Calculated properties

r2SCAN+rVV10 gives TiO2 in the anatase structure with 1 interstitial Ga accompanying 3 Ga-for-Ti substitution per 12 formula units (space group P1, fully optimized lattice, most stable atomic arrangement found, axes referred to ideal anatase with a ≤ b) (remark: this method missed its lab check) a relative weight of the soft mode in the phonon part of the permittivity (E ∥ b) of 0.26 and a fractional soft-mode contribution to ε_ion along c of 0.16.